Calculated properties

DFT-r2SCAN gives the (100) facet of sinhalite (MgAlBO4) (top layer Mg, then 2 O, from the bulk band edges) an ionization energy of 5.65 eV.
DFT-HSE06 predicts that the (001) facet of cotunnite-type CaH2 (top layer H, then Ca, from the bulk band edges) has an ionization energy of 5.17 eV.
r²SCAN+rVV10 predicts that the (10-11) facet of trigonal AlGeTe3 (No. 162) (top layer Te, then Ge, from the bulk band edges) has an ionization energy of 5.62 eV.
DFT-r2SCAN predicts that the (0001) facet of rhombohedral BaB2O4 (No. 167) (top layer Ba, then B3O6, from the bulk band edges) has an ionization energy of 5.60 eV.
DFT-HSE06 gives the (10-10) facet of hexagonal Ba6Y2Ti4O17 (No. 194) (top layer Ba2O4 (out of Ba4Ti4O6), then 2 O, Ba2Ti4O2 (out of Ba4Ti4O6) and 8 O, from the bulk band edges) an ionization energy of 6.47 eV.
DFT-HSE06 predicts that the (01-12) facet of rhombohedral ScGa(BO3)2 (No. 148) (top layer BO, then 2 O, from the bulk band edges) has an ionization energy of 9.35 eV.
r²SCAN+rVV10 predicts that the (10-1) facet of monoclinic Na3HoCl6 (No. 14) (top layer Cl, then Cl and Cl, from the bulk band edges) (remark: 4f levels left out) has an ionization energy of 8.22 eV.
DFT-HSE06 predicts that the (110) facet of FeSi-type OsSi (No. 198) (top layer Si, then OsSi, from the bulk band edges) has an ionization energy of 5.48 eV.